Calculated properties

crystal & symmetry & case & method & remark & result \\
\hline
S at the [12̄10](202̄1) STGB in hcp Ru (tilt axis [12̄10], boundary plane (202̄1)) & - & substituting on the most compressed Ru site, one solute atom per 0.72 nm² & r²SCAN & this method missed its lab check & energy of the segregated solute minus that of the solute on a substitutional site in bulk Ru -0.41 eV \\
sixth transition state in the aqueous cleavage of the Si-N bond of Si(NH2)2(OH)-NHSiH3 (a cluster model of silicon nitride) by HF & - & 6 further explicit waters, etchant at 1 mol/L, associative path; at this point: H transfer & B3LYP-D4/C-PCM & - & distance between the central Si and the leaving N 1.994 Å; imaginary frequency magnitude 753 cm^-1 \\
bixbyite In2O3 & Ia-3 & Si on In's site next to Ti on In's site, charge +2, C1 symmetry, local vibrational mode: the 3rd highest of 5 found about its light atoms & r²SCAN & its lab check passed, but had no case like this & change in harmonic wavenumber when the defect's silicon-28 atom is replaced by silicon-30 -10.8 cm^-1; ¹⁶O → ¹⁸O isotope shift of the harmonic frequency for an O atom 1.69 Å from the defect Si atom -9.2 cm^-1 \\
HfSiO₄ & I4₁/amd, no. 141 & La_Hf-Si_Hf pair, charge -2, spin 1/2, about C1 symmetry, nucleus: O with 1 Si at 1.63 Å and 1 Hf at 2.09 Å, 2.2 Å from the atom with the most spin & HSE & - & principal component of A(¹⁷O) with the smallest absolute value -35.1 MHz; ¹⁷O principal hyperfine coupling constant (middle by magnitude) -35.2 MHz; ¹⁷O HFC principal value Aii (greatest in magnitude) -60.1 MHz; A_iso^core(¹⁷O) 6.04 MHz \\
AlEt3 adsorbed on bare monoclinic HfO2(001) & - & coverage 0.95 per nm², reacted: split into AlC4H10 (on Hf and O) and C2H5 (on Hf), 1 Al-C bond opened & HSE06-D3//r2SCAN+rVV10 & not checked against measurements; counts from the monomer, though the vapour can be largely dimers; the surface is metastable, as it has a lower form; other products may be lower & reactive adsorption energy from the gas (negative if exothermic) -3.96 eV \\
the reaction Co(CH2CHCH2)(CO)3* → Co(CH2CHCH)(CO)3* + H* on Co/Si-terminated CoSi(100) precovered with 20.5 Co per nm² & - & 1.56 nm² cell & harmonic transition-state theory on rev-vdW-DF2 & this method missed its lab check on clean surfaces' barriers; an adsorbed state may be short-lived; it may split as it lands; DFT didn't follow the whole path; may be too fast, as any rise to the separated fragments isn't counted & log10(k1/s⁻¹), forward step, T = 200 °C 4.9; log10(k1/s⁻¹), forward step, T = 300 °C 6.4; log10(k1/s⁻¹), forward step, T = 400 °C 7.4 \\
Al & Fm-3m & randomly placed F atoms on Al sites, 2.9 per 100 lattice sites & r2SCAN on PBEsol geometries & many defects may have changed form on relaxing & approximate Al share of the projected DOS at the Fermi level 98 %; approximate F share of the projected DOS at the Fermi level 2 % \\
α-quartz SiO₂ & - & C_Si-Naᵢ pair, charge 0, spin 1/2, about C1 symmetry, nucleus: O with 1 C at 1.38 Å, 1 Si at 1.65 Å and 1 Na at 2.28 Å, 1.38 Å from the atom with the most spin & DD-PBE0 on HSE06 geometries & - & isotropic part of the ¹⁷O hyperfine tensor -12.8 MHz; axial component of the ¹⁷O hyperfine tensor, (A∥ − A_iso)/2 -15.2 MHz; ¹⁷O nuclear quadrupole coupling e²Qq/h -9.18 MHz; Voronoi spin population of the atom 0.076 electrons \\
S transport along the Σ7 symmetric tilt grain boundary of fcc Ir (boundary plane (321), tilt axis [1̄11]) & - & - & RPBE & the same calculation in r2SCAN missed its lab check & energy penalty for substitutional occupancy by S relative to its most stable state there 0.00 eV; energy of substitutional S paired with an Ir-site vacancy, relative to the lowest-energy S state there 0.64 eV; relative energy of the S interstitial or interstitialcy, referenced to the most stable S state there 1.02 eV \\
hexagonal BN & - & N_B-Hᵢ pair, at the measured lattice, charge -2, spin 1/2, about C1 symmetry, nucleus: H with 1 N at 1.05 Å, part of the defect, 2.74 Å from the atom with the most spin & PBEsol on HSE06 geometries & - & A_iso(¹H) 0.26 MHz; electron–nuclear dipolar coupling A_dip of ¹H (A∥ = A_iso + 2A_dip) 7.31 MHz; Voronoi spin population of the atom 0.021 electrons \\
polar o-Hf₀.₅Zr₀.₅O₂ co-doped with cation-site Al (6.25%) and anion-site H (3.12%) & - & stress-free, one quasi-random Hf15Zr15Al2O62H2 cell, single domain, axis 1 the long one and 3 along the polarization as counted from fluorite & GGA-PBEsol & not checked against measurements & piezoelectric charge constant d33 -2.4 pm/V; piezoelectric charge constant d31 -2.8 pm/V; piezoelectric charge constant d32 -2.2 pm/V; piezoelectric charge constant d15 -3.7 pm/V; piezoelectric charge constant d24 9.7 pm/V; d33,f (clamped film, along c) -3.99 pm/V \\
cubic diamond (C) & - & point defect Co_C, charge -2, 3 unpaired electrons, no free-carrier scattering, 1e20 defects/cm³ & r2SCAN + T-matrix and Boltzmann transport & this method missed its lab check on dopants that give free carriers; leaves out scattering by the defect's spin or reorientation & lattice thermal conductivity κL at 300 K in the mass-only approximation for defect scattering 658 W/(m·K); κL (300 K, defect IFC perturbation only) 917 W/(m·K) \\
surface reaction SiBr₃I(a) → SiBr₂I(a) + Br(a) on the Si termination of HfSi(210) (unit cell axes b < c < a) & - & - & r2SCAN+rVV10//rev-vdW-DF2 & the same calculation in rev-vdW-DF2 missed its lab check; an adsorbate has partly split; a pose with a barely broken bond is lower; a lower path, on which other bonds change too, may exist; the barrier may be too low, as DFT didn't follow the whole path; it probably has a faster way to split & ETS − EIS, with the adsorbed reactant as initial state 0.17 eV \\
ZB GaAs & - & Zn_Ga-V_As pair, charge -1, spin 1/2, about Cs symmetry, nucleus: Ga with 3 As at 2.51 to 2.64 Å and 1 Ga at 2.88 Å, 3.55 Å from the atom with the most spin, mean of 2 alike & HSE & this charge is never the stable one; the isotropic part lacks core polarization & isotropic hyperfine parameter a(⁶⁹Ga) 243 MHz; Ga-69 dipolar hyperfine constant A_dip (A∥ = A_iso + 2A_dip) 8.70 MHz \\
amorphous In-Ga-Zn oxide (In:Ga:Zn = 3:2:1) & - & O atom (neighbours Ga at 1.84 Å (which has 4 O), Zn at 2.11 Å (5 O), In at 2.18 Å (6 O), In at 2.20 Å (6 O)), defect-free, quenched sample 5, 1 eV broadening, energy scale calibrated to ZnO's measured peak & r2SCAN with half a core hole & not checked against measurements; a learned potential made the glass & absolute height of the 1st of 3 peaks in the oxygen K-edge absorption spectrum 1.25 Mb; cross section at the 2nd of 3 maxima in the O K-edge NEXAFS 0.82 Mb; O K-edge XAS peak height (absolute cross section, 3rd of 3 peaks) 0.36 Mb \\
amorphous oxide of In and Zn in the atomic ratio 2:1 & - & O atom (bonded to 2 In and 1 Zn at 1.87 to 2.09 Å), defect-free, quenched sample 6 & LAK on r2SCAN geometries & such values missed their lab check; a learned potential made the glass; the sign means little, as η is near 1 & ¹⁷O quadrupole coupling C_Q (eQV_zz/h) -3.83 MHz \\
RuSi & Pm3̄m, no. 221 & vacancy-mediated tungsten diffusion, on Si's site, paired with a vacancy of Si & RPBE on r2SCAN geometries & not checked against measurements; may not be converged with the cell's size & binding energy of the solute–vacancy pair (positive values mean binding) 0.49 eV \\
aqueous cleavage of the Si-H bond of SiH2(NH2)-H (a cluster model of hydrogen-rich nitride or polysilazane) by HF & - & 3 further explicit waters, etchant at 1 mol/L, associative path & LC-ωPBE-D3(BJ)/SMD//B3LYP-D4 & this method missed its lab check; probably overstates the barrier, as another protonated group would leave first & ΔG‡ at 25 °C (maximum rise in G from the reactants or any prior minimum) 100.0 kJ/mol; decadic logarithm of the Eyring–Polanyi rate per bond in s⁻¹ at 25 °C with etchant at 1 mol dm⁻³ -4.7 \\
dissociation of adsorbed NH₃ into adsorbed NH₂ and H on the Rh(211) surface precovered with 1.7 MeCp ligands per nm² & - & 1.78 nm² cell & rev-vdW-DF2 & this method missed its lab check on clean surfaces' barriers; the layer has a lower arrangement that the search missed; any barrier to entering the layer is left out & ETS relative to the gas-phase reactant -0.03 eV \\
In-Ga-Zn oxide (amorphous, 1:2:1 metal atomic ratio) & - & 13 O atoms (those within 4 Å of the defect) at interstitial H (charge -1; as H on metal; nearest metals Ga at 1.6 Å, Zn at 2.1 Å, In at 2.8 Å, Zn at 3.0 Å and Zn at 3.2 Å) & r²SCAN & not checked against measurements; a learned potential made the glass; usually not the lowest form at this charge; without the cell's charged background, about 0.2 eV higher per unit of positive charge & initial-state contribution to the mean oxygen 1s binding-energy shift from the same atoms in the absence of the defect -0.19 eV \\
ZnO & P6₃mc, no. 186 & wurtzite structure, under a constant hydrostatic pressure of 8 GPa & GGA-PBEsol & - & lattice parameter along the a axis 3.178 Å; c-axis length 5.131 Å \\
the reaction Al(CH3)2Cl* → Al(CH3)2* + Cl* on Al/Ni-terminated NiAl(110) precovered with 1.2 iPr-amd per nm² & - & 1.64 nm² cell, iPr-amd: N,N'-diisopropylacetamidinate & RPBE//rev-vdW-DF2 & the reactant is unbound in this method, so this means little & ETS − EIS, with the adsorbed reactant as initial state 0.51 eV \\
rock-salt MgO & - & B_Mg-Li_Mg pair, in its lowest form at each charge & HSE & the supercell may bias an open shell's anisotropy; not checked against measurements & minimum dE_f/dε over defect orientations for biaxial tensile strain in the (001) plane, q = +1, EF at the VBM -28 meV/%; biaxial strain coefficient of the defect formation energy ((001) plane, tensile positive), highest value over all orientations, charge state +1, Fermi energy at the valence-band edge -22 meV/%; dE_f/dε for uniaxial stress ∥ [110] (ε > 0 in tension, q = +1, EF = E_VBM, min. over orientations) -41 meV/%; strain coefficient of the formation energy (tension positive) for uniaxial loading along [110] with free lateral relaxation, most positive over orientations, charge +1, Fermi level at EV 20 meV/% \\
an O vacancy near the interface of SiO2 on Si0.75Ge0.25(001) strained to Si & - & 2.0 Å into the amorphous SiO2 from interface 1, total charge 0, reaction: Si-Si + NH3 → Si-NH2 + H-Si & HISS & one path at one site in one model; an end point may not be fully relaxed; not checked against measurements & initial-state energy relative to the isolated neutral site and gas-phase NH₃ 0.10 eV \\